tetragonal MoGeSi(110) (space group I4mm), 6.9 Å thick film by GGA-PBEsol -> ⟨dNN⟩ 2.566 angstrom, film thickness (nucleus to nucleus) 4.827 angstrom, separation of the closest pair of atoms 2.512 angstrom
Mg2SnS3 (space group P-3m1), (10-10) surface, 16.4 Å film by GGA-PBEsol -> electron affinity 3.18 eV